| Compound | Symmetry | Method | Remark | Result |
|---|---|---|---|---|
| Li$_{2}$ZnSc$_{2}$Se$_{4}$S | No. 8 | DFT-r2SCAN | - | mean electronic dielectric constant ε$_{∞}$ 4.989; isotropically averaged refractive index n(λ → ∞) 2.234 |
| ordered K$_{0.5}$Rb$_{0.5}$LiTe | No. 99 | r²SCAN+D4 | - | mean electronic dielectric constant ε$_{∞}$ 4.107; isotropically averaged refractive index n(λ → ∞) 2.027; birefringence n$_{∥}$ − n$_{⊥}$ relative to the optic axis -0.069 |
| ordered Ba$_{0.5}$Sr$_{0.25}$Ca$_{0.25}$S | No. 65 | DFT-PBEsol | - | mean electronic dielectric constant ε$_{∞}$ 5.034; isotropically averaged refractive index n(λ → ∞) 2.244 |
| MgCdSi2Sb3P | P1 | DFT-r2SCAN | doubtful | mean electronic dielectric constant ε$_{∞}$ 11.92; isotropically averaged refractive index n(λ → ∞) 3.453 |
| ordered Cs$_{0.5}$Rb$_{0.5}$SiH$_{2}$ | No. 1 | DFT-PBEsol | - | mean electronic dielectric constant ε$_{∞}$ 3.716; isotropically averaged refractive index n(λ → ∞) 1.928 |
| CaZnBiH | No. 156 | DFT-r2SCAN | doubtful | mean electronic dielectric constant ε$_{∞}$ 12.74; isotropically averaged refractive index n(λ → ∞) 3.569 |
| Sr3CaZn2N3Cl3 | Cm | DFT-PBEsol | - | mean electronic dielectric constant ε$_{∞}$ 5.202; isotropically averaged refractive index n(λ → ∞) 2.281 |
| Cu$_{2}$GeSSe$_{2}$ | No. 36 | HLE16 | doubtful | mean electronic dielectric constant ε$_{∞}$ 9.614; isotropically averaged refractive index n(λ → ∞) 3.101 |
| Li3BrI2 | Imm2 | DFT-PBEsol | - | mean electronic dielectric constant ε$_{∞}$ 3.174; isotropically averaged refractive index n(λ → ∞) 1.782 |
| ordered BaTe$_{0.75}$S$_{0.25}$ | No. 221 | DFT-PBEsol | - | mean electronic dielectric constant ε$_{∞}$ 5.980; isotropically averaged refractive index n(λ → ∞) 2.446; birefringence n$_{∥}$ − n$_{⊥}$ relative to the optic axis 0.000 |
| LuInO2F2 | Pc | DFT-r2SCAN | - | mean electronic dielectric constant ε$_{∞}$ 3.317; isotropically averaged refractive index n(λ → ∞) 1.821 |
| Zn$_{6}$S$_{5}$Te | No. 156 | EV93 | doubtful | mean electronic dielectric constant ε$_{∞}$ 5.763; isotropically averaged refractive index n(λ → ∞) 2.401 |